Simulation summary

Formula & Space group & Functional & Mean distance from the S site to its 3 nearest neighbours [Å] \\
\hline
SnS & P2_1/m & rVV10 & 2.736 \\
PtVMoS6 & Cm & r²SCAN+rVV10 & 2.392 \\
ordered CdAl1.5Ga0.5S4 & C2 & hybrid DFT (HSE06) & 2.360 \\
SnPt2MoS8 & P2/m & r²SCAN+rVV10 & 2.445 \\
NbWMoS6 & Cm & r²SCAN+rVV10 & 2.425 \\
GaAl2S3 & C2/m & HSE06+D3 & 2.324 \\
TaPtS4 & P2/m & r²SCAN+D3(BJ) & 2.441 \\
ZrTi2SnS8 & P2 & r²SCAN+D3(BJ) & 2.498 \\